formula & system & functional & net adsorbate charge (Bader partitioning of the electron density) [e] & adsorption-induced work function shift Δφ [eV] & highest harmonic vibrational frequency of the adsorbate [cm-1] \\
\hline
CH$_2$OH* on cod-precovered Ru(0001) (1.3 cod/nm²) & 1.59 nm² cell, cod: 1,5-cyclooctadiene & rev-vdW-DF2 & -0.33 & -0.16 & 3445 \\